TiNbVW in F4̄3m, +1.5% biaxial strain parallel to (001) by HSE => D(E) averaged from about 0.2 eV below to about 0.2 eV above EF 1.292 states/eV per atom, average Fermi velocity 4.524 10⁵ m/s, strain-induced change in total energy 2.885 meV atom⁻¹, half-trace of the in-plane stress tensor (compression negative) 2.347 GPa